[RPBE-D3//r2SCAN+rVV10] Ta(NMe2)5 adsorbed on amorphous HfO2 with 6.7 F per nm², intact molecule, surface coverage 0.84 nm^-2 (remark: not checked against measurements; one small patch, and a learned potential made the glass; the surface is metastable, as it has a lower form; a bond of the surface opens): adsorption energy, negative when adsorption is favourable = -1.45 eV
[ωB97M-V//r2SCAN+rVV10] HNMe2 adsorbed on bare anatase TiO2(001), intact molecule, surface coverage 0.78 nm^-2 (remark: the real surface's reconstruction is left out; the surface is metastable, as it has a lower form; a bond of the surface opens): adsorption energy, negative when adsorption is favourable = -2.08 eV
[RPBE//rev-vdW-DF2] atomic I adsorbed on Ru/Si-terminated CsCl-type RuSi(110) precovered with 5.1 I per nm², slab cell with a surface area of 0.97 nm² (remark: the same calculation in rev-vdW-DF2 missed its lab check on clean surfaces): surface binding energy of the adsorbate, E_b (negative if bound) = -1.12 eV, E_ads − E_ads(clean surface), positive if weaker = 1.00 eV
[r2SCAN+rVV10//rev-vdW-DF2] Rh(acac)3 adsorbed on Al/Rh-terminated RhAl(110), acac: acetylacetonate (remark: the same calculation in rev-vdW-DF2 missed its lab check): surface binding energy of the adsorbate, E_b (negative if bound) = -2.05 eV
[HSE06-D3//r2SCAN+rVV10] CO on amorphous Si3N4 with fluorine at 4.3 per nm² and NH at 4.3 per nm², intact molecule, surface coverage 0.86 nm^-2 (remark: not checked against measurements; one small patch, and a learned potential made the glass; the surface is metastable, as it has a lower form; at best metastable, as a reacted form is lower in r2SCAN+rVV10): adsorption energy, negative when adsorption is favourable = -0.29 eV
[RPBE-D3//r2SCAN+rVV10] WF6 adsorbed on OH-terminated amorphous Ta2O5 (4.7 OH nm⁻²), intact molecule, surface coverage 0.79 nm^-2 (remark: not checked against measurements; one small patch, and a learned potential made the glass; the surface is metastable, as it has a lower form): adsorption energy, negative when adsorption is favourable = -0.78 eV
[rev-vdW-DF2//r2SCAN+rVV10] NF3 on a fluorinated β-Ga2O3(010) slab with 2.9 terminal and 8.7 bridging F per square nanometre, intact molecule, surface coverage 0.73 nm^-2 (remark: not checked against measurements; the surface is metastable, as it has a lower form): adsorption energy, negative when adsorption is favourable = -0.31 eV
[r2SCAN+rVV10//rev-vdW-DF2] CH3CH2OH on acac-precovered Mo(110) (2.3 acac/nm²), 1.75 nm² cell, acac: acetylacetonate (remark: the same calculation in rev-vdW-DF2 missed its lab check on clean surfaces; the layer has a lower arrangement that the search missed): surface binding energy of the adsorbate, E_b (negative if bound) = -1.15 eV
[rev-vdW-DF2] SiH3Cl adsorbed on Si-terminated RhSi(011) (MnP type, axes b < a < c) carrying 12.6 preadsorbed Si per nm², slab cell with a surface area of 1.58 nm² (remark: this method missed its lab check on clean surfaces; the search may have missed a lower arrangement of the layer): surface binding energy of the adsorbate, E_b (negative if bound) = -0.35 eV
[optB88-vdW//rev-vdW-DF2] Al(CH3)3 adsorbed on Al-terminated Al3Ta(110) precovered with 5.7 I per nm², slab cell with a surface area of 1.4 nm² (remark: the same calculation in rev-vdW-DF2 missed its lab check on clean surfaces; the layer rearranges into a higher form than its reference, and a lower one may exist; it may split as it lands): surface binding energy of the adsorbate, E_b (negative if bound) = -0.78 eV
[r2SCAN+rVV10//rev-vdW-DF2] adsorbed atomic Cl on Si-terminated CoSi2(111) precovered with CO at 3.6 × 10¹⁴ cm⁻², slab cell with a surface area of 1.12 nm² (remark: the same calculation in rev-vdW-DF2 missed its lab check on clean surfaces): surface binding energy of the adsorbate, E_b (negative if bound) = -3.25 eV, E_ads − E_ads(clean surface), positive if weaker = 0.12 eV
[rev-vdW-DF2] NO adsorbed on Ru(0001) precovered with 1.3 cod per nm², 1.59 nm² cell, cod: 1,5-cyclooctadiene (remark: this method missed its lab check on clean surfaces): surface binding energy of the adsorbate, E_b (negative if bound) = -3.01 eV